Simulation summary

gaseous SiCl2(OMe2), name: dichloro(dimethyl ether)silicon by binary-encounter-Bethe (BEB) theory on G0W0 levels//ωB97X-D3(BJ) (remark: not checked against measurements) → electron-impact ionization rate constant (Maxwellian EEDF, Te = 2 eV) 6.2e-16 m³/s, electron-impact ionization rate constant (Maxwellian EEDF, Te = 3 eV) 4.5e-15 m³/s, electron-impact ionization rate constant (Maxwellian EEDF, Te = 5 eV) 2.7e-14 m³/s, electron-impact ionization rate constant (Maxwellian EEDF, Te = 10 eV) 1.4e-13 m³/s